First-principles data

[r²SCAN+rVV10//rev-vdW-DF2] the reaction Ru(C2H5)Cp(CO)2* → Ru(C2H4)Cp(CO)2* + H* on Ru(10-15) precovered with 8.9 NH per nm², 1.69 nm² cell (remark: the same calculation in rev-vdW-DF2 missed its lab check on clean surfaces' barriers; it binds differently on the clean surface): energy of the transition state less that on the clean surface, both relative to the gas = 1.54 eV
[r²SCAN+rVV10//rev-vdW-DF2] the reaction Ir(cyclo[CCH2CH2CHCHCH2CH2CH])(MeCp)* → Ir(MeCp)* + cyclo[CCH2CH2CHCHCH2CH2CH]* on Ir(111) precovered with 3.7 N per nm², 1.61 nm² cell (remark: the same calculation in rev-vdW-DF2 missed its lab check on clean surfaces' barriers; DFT didn't follow the whole path; the clean surface's cell may differ in width; the clean surface's value is doubtful): energy of the transition state less that on the clean surface, both relative to the gas = 0.93 eV
[rev-vdW-DF2] CH3OH* dissociation to CH2OH* + H* on F/Rh(111) with 11.9 F atoms/nm², periodic surface cell of 1.01 square nanometres (remark: this method missed its lab check on clean surfaces' barriers; the barrier may be too high, as the path starts above the reactants' lowest state; only an estimate, as no saddle converged; it binds differently on the clean surface): energy of the transition state less that on the clean surface, both relative to the gas = 0.07 eV
[RPBE//rev-vdW-DF2] reaction Mo((CH3)3CN)2(N(CH3)2)2* → Mo((CH3)3CN)(N(CH3)2)2* + (CH3)3CN* on Mo(321) precovered with 7.8 O per nm², periodic surface cell of 1.67 square nanometres (remark: the clean surface's value is doubtful): energy of the transition state less that on the clean surface, both relative to the gas = 1.88 eV